Formula & Space group & Functional & Density-of-states mass of the n side's electrons [mₑ] & Computed excess of its least direct gap over that gap [eV] \\
\hline
Ag$_2$SiO$_3$ & P2$_1$2$_1$2$_1$, #19 & HSE06 with spin-orbit coupling & 0.50 & 0.00 \\